DFT results

## (0001)-oriented wurtzite AlN between shorted (111)-oriented platinum electrodes, 8 cation planes thick, fcc Pt strained to fit the film, abrupt single-domain model, with 2/3 N added for each outermost cation at its top interface, polarized toward the top interface
r²SCAN+rVV10 results
remark: not checked against measurements
mean bulk cation–anion polar displacement along the out-of-plane direction: 0.59 Å